Computed values

Crystal	Symmetry	Method	Result
SrCoCuGe2	I-4m2	DFT-r2SCAN	mean Bader basin volume V_Bader of Sr 17.8 Å3; mean Bader basin volume V_Bader of Co 15.2 Å3; mean Bader basin volume V_Bader of Cu 15.1 Å3; mean Bader basin volume V_Bader of Ge 21.5 Å3
Nb2AlB6	P6/mmm	DFT-r2SCAN	mean Bader basin volume V_Bader of Nb 11.5 Å3; mean Bader basin volume V_Bader of Al 4.0 Å3; mean Bader basin volume V_Bader of B 8.9 Å3
Tl2MnGaSe4	I-4	r2SCAN+rVV10	mean Bader basin volume V_Bader of Tl 29.6 Å3; mean Bader basin volume V_Bader of Mn 14.1 Å3; mean Bader basin volume V_Bader of Ga 14.3 Å3; mean Bader basin volume V_Bader of Se 31.3 Å3
NiRu4Ir4	I4/mmm	DFT-r2SCAN	mean Bader basin volume V_Bader of Ni 10.3 Å3; mean Bader basin volume V_Bader of Ru 12.7 Å3; mean Bader basin volume V_Bader of Ir 15.2 Å3
HfTiFeIr	F-43m	DFT-r2SCAN	mean Bader basin volume V_Bader of Hf 12.7 Å3; mean Bader basin volume V_Bader of Ti 9.8 Å3; mean Bader basin volume V_Bader of Fe 15.2 Å3; mean Bader basin volume V_Bader of Ir 24.5 Å3
NiIrIn2	P4/mmm	DFT-r2SCAN	mean Bader basin volume V_Bader of Ni 13.8 Å3; mean Bader basin volume V_Bader of Ir 19.9 Å3; mean Bader basin volume V_Bader of In 15.1 Å3
SrCaPbBr6	P4_2nm	r2SCAN+rVV10	mean Bader basin volume V_Bader of Sr 19.6 Å3; mean Bader basin volume V_Bader of Ca 13.9 Å3; mean Bader basin volume V_Bader of Pb 25.5 Å3; mean Bader basin volume V_Bader of Br 43.8 Å3
ordered Ni3Ga1.5Al0.5	P2_1/m	DFT-r2SCAN	mean Bader basin volume V_Bader of Ni 12.5 Å3; mean Bader basin volume V_Bader of Ga 11.7 Å3; mean Bader basin volume V_Bader of Al 5.5 Å3
CuMo2SbO8	C2/c	DFT-r2SCAN	mean Bader basin volume V_Bader of Cu 9.8 Å3; mean Bader basin volume V_Bader of Mo 9.1 Å3; mean Bader basin volume V_Bader of Sb 18.3 Å3; mean Bader basin volume V_Bader of O 12.5 Å3
YMnAu4	P4/mmm	DFT-r2SCAN	mean Bader basin volume V_Bader of Y 13.9 Å3; mean Bader basin volume V_Bader of Mn 11.8 Å3; mean Bader basin volume V_Bader of Au 22.0 Å3
TlCuThTe3	Cmcm	r2SCAN+rVV10	mean Bader basin volume V_Bader of Tl 30.9 Å3; mean Bader basin volume V_Bader of Cu 16.5 Å3; mean Bader basin volume V_Bader of Th 23.2 Å3; mean Bader basin volume V_Bader of Te 40.0 Å3
Li3NbO4	C2/m	DFT-r2SCAN	mean Bader basin volume V_Bader of Li 3.0 Å3; mean Bader basin volume V_Bader of Nb 8.8 Å3; mean Bader basin volume V_Bader of O 14.2 Å3
Tl3Mn2I8	C2/m	r2SCAN+U+rVV10	mean Bader basin volume V_Bader of Tl 31.8 Å3; mean Bader basin volume V_Bader of Mn 16.5 Å3; mean Bader basin volume V_Bader of I 51.3 Å3
Fr3Rb2AuSb2	R-3m	r2SCAN+rVV10	mean Bader basin volume V_Bader of Fr 44.2 Å3; mean Bader basin volume V_Bader of Rb 30.9 Å3; mean Bader basin volume V_Bader of Au 34.9 Å3; mean Bader basin volume V_Bader of Sb 57.7 Å3
Ca11Cu4In9	Cmmm	DFT-r2SCAN	mean Bader basin volume V_Bader of Ca 15.3 Å3; mean Bader basin volume V_Bader of Cu 25.0 Å3; mean Bader basin volume V_Bader of In 38.2 Å3
Sr2Au2Ge3	Cmcm	DFT-r2SCAN	mean Bader basin volume V_Bader of Sr 18.8 Å3; mean Bader basin volume V_Bader of Au 25.2 Å3; mean Bader basin volume V_Bader of Ge 24.4 Å3
BaMnF5	P2_12_12_1	r2SCAN+U	mean Bader basin volume V_Bader of Ba 23.2 Å3; mean Bader basin volume V_Bader of Mn 7.5 Å3; mean Bader basin volume V_Bader of F 13.8 Å3
La2ScPd3Sn4	P-4m2	DFT-r2SCAN	mean Bader basin volume V_Bader of La 23.9 Å3; mean Bader basin volume V_Bader of Sc 12.6 Å3; mean Bader basin volume V_Bader of Pd 24.2 Å3; mean Bader basin volume V_Bader of Sn 26.1 Å3
La2Sc4Ge3O2	I4/mmm	DFT-r2SCAN	mean Bader basin volume V_Bader of La 25.2 Å3; mean Bader basin volume V_Bader of Sc 11.1 Å3; mean Bader basin volume V_Bader of Ge 33.3 Å3; mean Bader basin volume V_Bader of O 13.6 Å3
K2Ca2USe6	C2/m	r2SCAN+rVV10	mean Bader basin volume V_Bader of K 22.2 Å3; mean Bader basin volume V_Bader of Ca 13.9 Å3; mean Bader basin volume V_Bader of U 18.7 Å3; mean Bader basin volume V_Bader of Se 40.2 Å3
C12H6O4S4	P2_1/c	r2SCAN+rVV10	mean Bader basin volume V_Bader of C 11.3 Å3; mean Bader basin volume V_Bader of H 5.9 Å3; mean Bader basin volume V_Bader of O 18.7 Å3; mean Bader basin volume V_Bader of S 15.5 Å3
BaPd2SnBi	P21/m	r2SCAN+rVV10	mean Bader basin volume V_Bader of Ba 26.3 Å3; mean Bader basin volume V_Bader of Pd 23.6 Å3; mean Bader basin volume V_Bader of Sn 24.0 Å3; mean Bader basin volume V_Bader of Bi 28.1 Å3
Sr4RhZn3	Pmm2	DFT-r2SCAN	mean Bader basin volume V_Bader of Sr 23.9 Å3; mean Bader basin volume V_Bader of Rh 38.0 Å3; mean Bader basin volume V_Bader of Zn 34.9 Å3
La3MgZn8	R3m	DFT-r2SCAN	mean Bader basin volume V_Bader of La 23.3 Å3; mean Bader basin volume V_Bader of Mg 8.5 Å3; mean Bader basin volume V_Bader of Zn 20.3 Å3
BaCaPd4Sn2	P-6m2	DFT-r2SCAN	mean Bader basin volume V_Bader of Ba 28.6 Å3; mean Bader basin volume V_Bader of Ca 14.1 Å3; mean Bader basin volume V_Bader of Pd 23.7 Å3; mean Bader basin volume V_Bader of Sn 25.6 Å3
SbI5F6	P-1	r2SCAN+rVV10	mean Bader basin volume V_Bader of Sb 8.2 Å3; mean Bader basin volume V_Bader of I 40.0 Å3; mean Bader basin volume V_Bader of F 16.7 Å3
FrTlF3	Fm-3m	DFT-r2SCAN	mean Bader basin volume V_Bader of Fr 40.8 Å3; mean Bader basin volume V_Bader of Tl 20.8 Å3; mean Bader basin volume V_Bader of F 16.7 Å3
RhZnSn4	I4/mcm	DFT-r2SCAN	mean Bader basin volume V_Bader of Rh 19.6 Å3; mean Bader basin volume V_Bader of Zn 15.6 Å3; mean Bader basin volume V_Bader of Sn 23.5 Å3
LaPd7Zn5	Imm2	DFT-r2SCAN	mean Bader basin volume V_Bader of La 19.7 Å3; mean Bader basin volume V_Bader of Pd 17.7 Å3; mean Bader basin volume V_Bader of Zn 12.1 Å3
KRe4O8F13	C2	r2SCAN+rVV10	mean Bader basin volume V_Bader of K 18.1 Å3; mean Bader basin volume V_Bader of Re 9.0 Å3; mean Bader basin volume V_Bader of O 15.4 Å3; mean Bader basin volume V_Bader of F 13.5 Å3
La3CuSe6	P2_1/m	r2SCAN+rVV10	mean Bader basin volume V_Bader of La 21.3 Å3; mean Bader basin volume V_Bader of Cu 14.1 Å3; mean Bader basin volume V_Bader of Se 30.0 Å3
Ba2Ag2Al	C2/c	DFT-r2SCAN	mean Bader basin volume V_Bader of Ba 30.6 Å3; mean Bader basin volume V_Bader of Ag 31.1 Å3; mean Bader basin volume V_Bader of Al 28.6 Å3